Calculated properties

NaLa3Al6Th4Si6O10 (R3m) by Meep, on r²SCAN → wire-grid extinction ratio at 365 nm 32.3 dB, wire-grid transmittance at 365 nm 64 %
Ga4BiSb3 (R3m) by Meep, on r²SCAN → wire-grid extinction ratio at 365 nm 56.0 dB, wire-grid transmittance at 365 nm 58 %
Cu2In2O5 (Pna2_1) by Meep, on r²SCAN+U with the gap of HSE06 → wire-grid extinction ratio at 365 nm 2.1 dB, wire-grid transmittance at 365 nm 92 %
Mg3SnN (Pm-3m) by Meep, on r²SCAN → wire-grid extinction ratio at 365 nm 24.2 dB, wire-grid transmittance at 365 nm 66 %
HfRu3C (Pm-3m) by Meep, on r²SCAN → wire-grid extinction ratio at 365 nm 48.5 dB, wire-grid transmittance at 365 nm 58 %
ScSiTe3 (R-3) by Meep, on r²SCAN with the gap of HSE06 → wire-grid extinction ratio at 365 nm 18.4 dB, wire-grid transmittance at 365 nm 72 %
Y2GeSe (R-3m) by Meep, on r²SCAN → wire-grid extinction ratio at 365 nm 20.3 dB, wire-grid transmittance at 365 nm 68 %
ordered LiMg0.5Cd0.5Bi (P-4m2), gap: G0W0, wavelength: 365, period: 100, width: 30, height: 150 by Meep, on r²SCAN+rVV10 with the gap of G0W0 from r²SCAN → wire-grid extinction ratio at 365 nm 52.9 dB, wire-grid transmittance at 365 nm 57 %
Sr4V3O10 (I4/mmm) by Meep, on r²SCAN → wire-grid extinction ratio at 365 nm 9.8 dB, wire-grid transmittance at 365 nm 76 %
RhWO4 (Cmmm) by Meep, on r²SCAN+U with the gap of HSE06 → wire-grid extinction ratio at 365 nm 21.0 dB, wire-grid transmittance at 365 nm 69 %
Sc4Zr2Tc3Al3 (P-3m1) by Meep, on r²SCAN → wire-grid extinction ratio at 365 nm 40.5 dB, wire-grid transmittance at 365 nm 64 %
TaW2Si6 (I4/mmm) by Meep, on r²SCAN → wire-grid extinction ratio at 365 nm 59.9 dB, wire-grid transmittance at 365 nm 57 %
Ba2Ti2Fe2As4O (I4/mmm) by Meep, on r²SCAN → wire-grid extinction ratio at 365 nm 22.7 dB, wire-grid transmittance at 365 nm 66 %
CaBeAlSiAs (P3m1), gap: own, wavelength: 365, period: 100, width: 30, height: 150 by Meep, on r²SCAN → wire-grid extinction ratio at 365 nm 48.3 dB, wire-grid transmittance at 365 nm 55 %
LaY2Pt3Sb3 (P3m1) by Meep, on r²SCAN with the gap of HSE06 → wire-grid extinction ratio at 365 nm 25.7 dB, wire-grid transmittance at 365 nm 65 %
Ca3Mg2Al4Si4P2 (P-3m1) by Meep, on r²SCAN → wire-grid extinction ratio at 365 nm 43.0 dB, wire-grid transmittance at 365 nm 62 %
divanadium hydride (P4_2/mnm) by Meep, on r²SCAN → wire-grid extinction ratio at 365 nm 39.3 dB, wire-grid transmittance at 365 nm 67 %
Sc2GeSe4 (R-3m), gap: G0W0, wavelength: 365, period: 100, width: 30, height: 150 by Meep, on r²SCAN+rVV10 with the gap of G0W0 from r²SCAN → wire-grid extinction ratio at 365 nm 36.1 dB, wire-grid transmittance at 365 nm 50 %
MgHf2CoNi2Sb3 (P3m1), gap: own, wavelength: 365, period: 100, width: 30, height: 150 by Meep, on r²SCAN → wire-grid extinction ratio at 365 nm 46.4 dB, wire-grid transmittance at 365 nm 61 %
Sc3Os4In (Im-3m) by Meep, on r²SCAN → wire-grid extinction ratio at 365 nm 43.5 dB, wire-grid transmittance at 365 nm 62 %
InSn3Sb (Imm2) by Meep, on r²SCAN → wire-grid extinction ratio at 365 nm 46.1 dB, wire-grid transmittance at 365 nm 61 %
bismuth oxytelluride (I4/mmm), gap: HSE06, wavelength: 365, period: 100, width: 30, height: 150 by an index that was given by hand (remark: with an index that was given by hand) → wire-grid extinction ratio at 365 nm 63.1 dB, wire-grid transmittance at 365 nm 58 %, film's refractive index n at 365 nm 3.95, film's extinction coefficient k at 365 nm 2.47
SrTcO3 (I4/mcm) by Meep, on r²SCAN with the gap of HSE06 → wire-grid extinction ratio at 365 nm 28.3 dB, wire-grid transmittance at 365 nm 65 %
Ag3Ge5As6 (I-43m) by Meep, on r²SCAN with the gap of HSE06 → wire-grid extinction ratio at 365 nm 45.3 dB, wire-grid transmittance at 365 nm 61 %